Task: estimate the r²SCAN result for χ-phase Re24Ti5.
Answer: average partial charge on titanium by Bader partitioning 1.50 e and average partial charge on rhenium by Bader partitioning -0.31 e

Task: estimate the r²SCAN result for Ag4AuF5 (space group Immm).
Answer: average partial charge on silver by Bader partitioning 0.85 e, average partial charge on gold by Bader partitioning 0.03 e and average partial charge on fluorine by Bader partitioning -0.69 e

Q: What does r²SCAN+U give for Br2Cs2I4U (space group P-1)?
A: The average partial charge on cesium by Bader partitioning is 0.86 e, the average partial charge on uranium by Bader partitioning is 2.12 e, the average partial charge on iodine by Bader partitioning is -0.64 e and the average partial charge on bromine by Bader partitioning is -0.64 e.

Task: estimate the r²SCAN result for CrMo5V6 (space group Cmmm).
Answer: average partial charge on vanadium by Bader partitioning 0.62 e, average partial charge on molybdenum by Bader partitioning -0.70 e and average partial charge on chromium by Bader partitioning -0.18 e

Q: What does r²SCAN give for LaScY (space group P3m1)?
A: The average partial charge on lanthanum by Bader partitioning is -0.13 e, the average partial charge on yttrium by Bader partitioning is 0.36 e and the average partial charge on scandium by Bader partitioning is -0.17 e.

Task: estimate the r²SCAN result for NaO7P2Tl (space group P-1).
Answer: average partial charge on sodium by Bader partitioning 0.91 e, average partial charge on thallium by Bader partitioning 1.82 e, average partial charge on phosphorus by Bader partitioning 3.87 e and average partial charge on oxygen by Bader partitioning -1.50 e

Task: estimate the r²SCAN result for Ga2RhZr2 (space group C2/m).
Answer: average partial charge on zirconium by Bader partitioning 1.48 e, average partial charge on rhodium by Bader partitioning -1.34 e and average partial charge on gallium by Bader partitioning -0.81 e

Q: What does r²SCAN+rVV10 give for Cl5ITl6 (space group C2/m)?
A: The average partial charge on thallium by Bader partitioning is 0.70 e, the average partial charge on iodine by Bader partitioning is -0.56 e and the average partial charge on chlorine by Bader partitioning is -0.73 e.

Q: What does r²SCAN give for AlCrS4Zn (space group Imma)?
A: The average partial charge on zinc by Bader partitioning is 0.98 e, the average partial charge on aluminum by Bader partitioning is 2.37 e, the average partial charge on chromium by Bader partitioning is 1.43 e and the average partial charge on sulfur by Bader partitioning is -1.20 e.

Task: estimate the r²SCAN result for Cu2GePdSe4 (space group I-42m).
Answer: average partial charge on copper by Bader partitioning 0.46 e, average partial charge on palladium by Bader partitioning 0.14 e, average partial charge on germanium by Bader partitioning 0.92 e and average partial charge on selenium by Bader partitioning -0.50 e

Q: What does r²SCAN+U give for AlCuF6Rb (space group Pnma)?
A: The average partial charge on rubidium by Bader partitioning is 0.93 e, the average partial charge on copper by Bader partitioning is 1.48 e, the average partial charge on aluminum by Bader partitioning is 2.64 e and the average partial charge on fluorine by Bader partitioning is -0.84 e.

Q: What does r²SCAN give for Ti2TaNb5 (space group I4/mmm)?
A: The average partial charge on titanium by Bader partitioning is 0.87 e, the average partial charge on tantalum by Bader partitioning is -0.42 e and the average partial charge on niobium by Bader partitioning is -0.26 e.

Q: What does r²SCAN give for As3Cu2La2O (space group P21/m)?
A: The average partial charge on lanthanum by Bader partitioning is 1.79 e, the average partial charge on copper by Bader partitioning is 0.15 e, the average partial charge on arsenic by Bader partitioning is -0.85 e and the average partial charge on oxygen by Bader partitioning is -1.34 e.

Task: estimate the r²SCAN+rVV10 result for BiIrI6 (space group C2).
Answer: average partial charge on bismuth by Bader partitioning 1.15 e, average partial charge on iridium by Bader partitioning 0.22 e and average partial charge on iodine by Bader partitioning -0.23 e

Task: estimate the r²SCAN+U result for Cu5F12Mn (space group C2/m).
Answer: average partial charge on copper by Bader partitioning 1.46 e, average partial charge on manganese by Bader partitioning 1.69 e and average partial charge on fluorine by Bader partitioning -0.75 e

Task: estimate the r²SCAN result for AlCaCuNi (space group R3m).
Answer: average partial charge on calcium by Bader partitioning 1.39 e, average partial charge on nickel by Bader partitioning -1.58 e, average partial charge on copper by Bader partitioning -1.19 e and average partial charge on aluminum by Bader partitioning 1.39 e

Task: estimate the r²SCAN+rVV10 result for MoS4Ta (space group Cm).
Answer: average partial charge on tantalum by Bader partitioning 1.89 e, average partial charge on molybdenum by Bader partitioning 1.30 e and average partial charge on sulfur by Bader partitioning -0.80 e

Task: estimate the r²SCAN result for Mg2CuAg (space group P4/mmm).
Answer: average partial charge on magnesium by Bader partitioning 1.55 e, average partial charge on copper by Bader partitioning -1.66 e and average partial charge on silver by Bader partitioning -1.44 e

Task: estimate the r²SCAN result for IrRhY2Zn (space group Imm2).
Answer: average partial charge on yttrium by Bader partitioning 1.66 e, average partial charge on rhodium by Bader partitioning -1.42 e, average partial charge on iridium by Bader partitioning -1.86 e and average partial charge on zinc by Bader partitioning -0.04 e

Q: What does r²SCAN give for AgAl2Y (space group R-3m)?
A: The average partial charge on yttrium by Bader partitioning is 1.53 e, the average partial charge on silver by Bader partitioning is -1.56 e and the average partial charge on aluminum by Bader partitioning is 0.02 e.

Q: What does r²SCAN+rVV10 give for InGeTe3 (space group R-3)?
A: The average partial charge on indium by Bader partitioning is 0.89 e, the average partial charge on germanium by Bader partitioning is 0.33 e and the average partial charge on tellurium by Bader partitioning is -0.41 e.

Task: estimate the r²SCAN result for AgF6PbRb2 (space group Fm-3m).
Answer: average partial charge on rubidium by Bader partitioning 0.92 e, average partial charge on silver by Bader partitioning 1.01 e, average partial charge on lead by Bader partitioning 1.77 e and average partial charge on fluorine by Bader partitioning -0.77 e

Task: estimate the r²SCAN result for CuPtZn3 (space group C2/c).
Answer: average partial charge on platinum by Bader partitioning -1.06 e, average partial charge on copper by Bader partitioning 0.03 e and average partial charge on zinc by Bader partitioning 0.34 e

Q: What does r²SCAN give for CIr2La2Si2 (space group C2/m)?
A: The average partial charge on lanthanum by Bader partitioning is 1.54 e, the average partial charge on iridium by Bader partitioning is -1.19 e, the average partial charge on silicon by Bader partitioning is 0.15 e and the average partial charge on carbon by Bader partitioning is -0.99 e.

Task: estimate the r²SCAN result for half-Heusler TaCoSn (space group F-43m).
Answer: average partial charge on tantalum by Bader partitioning 1.19 e, average partial charge on cobalt by Bader partitioning -1.11 e and average partial charge on tin by Bader partitioning -0.08 e

Task: estimate the r²SCAN result for Pt3CrO8 (space group P63mc).
Answer: average partial charge on platinum by Bader partitioning 1.66 e, average partial charge on chromium by Bader partitioning 1.98 e and average partial charge on oxygen by Bader partitioning -0.87 e

Q: What does r²SCAN give for Ag2CuPd5 (space group I4/mmm)?
A: The average partial charge on palladium by Bader partitioning is -0.11 e, the average partial charge on copper by Bader partitioning is 0.28 e and the average partial charge on silver by Bader partitioning is 0.14 e.

Q: What does r²SCAN give for CaLa2Mg5 (space group I4/mmm)?
A: The average partial charge on calcium by Bader partitioning is 1.16 e, the average partial charge on lanthanum by Bader partitioning is 0.61 e and the average partial charge on magnesium by Bader partitioning is -0.48 e.

Q: What does r²SCAN+rVV10 give for Cd2Rb2SeTe2 (space group C2/m)?
A: The average partial charge on rubidium by Bader partitioning is 0.80 e, the average partial charge on cadmium by Bader partitioning is 0.64 e, the average partial charge on tellurium by Bader partitioning is -0.88 e and the average partial charge on selenium by Bader partitioning is -1.13 e.

Q: What does r²SCAN+rVV10 give for Br8Cs4K3Rb (space group R-3m)?
A: The average partial charge on cesium by Bader partitioning is 0.83 e, the average partial charge on rubidium by Bader partitioning is 0.83 e, the average partial charge on potassium by Bader partitioning is 0.85 e and the average partial charge on bromine by Bader partitioning is -0.84 e.

Task: estimate the r²SCAN result for Fe12N5 (space group P-31m).
Answer: average partial charge on iron by Bader partitioning 0.62 e and average partial charge on nitrogen by Bader partitioning -1.49 e

Task: estimate the r²SCAN+U result for Al2Ba2CoF14Mn (space group C2/c).
Answer: average partial charge on barium by Bader partitioning 1.77 e, average partial charge on cobalt by Bader partitioning 1.57 e, average partial charge on manganese by Bader partitioning 1.68 e, average partial charge on aluminum by Bader partitioning 2.63 e and average partial charge on fluorine by Bader partitioning -0.86 e